[r2SCAN] tetragonal RbAuF4 (I4/mcm, No. 140): rms vibrational amplitude of rubidium along a single axis at T = 0 K = 0.053 angstrom, rms vibrational amplitude of gold along a single axis at T = 0 K = 0.040 angstrom, rms vibrational amplitude of fluorine along a single axis at T = 0 K = 0.082 angstrom
[HSE06] monoclinic Pb2HgO2Cl2 (C2/m, No. 12): ε_∞ = 4.72, n = 2.17, refractive index anisotropy (Δn) = 0.058, reflectance R (hν < E_g) = 0.137, electronic contribution to the polarizability = 19.9 Å³ per formula unit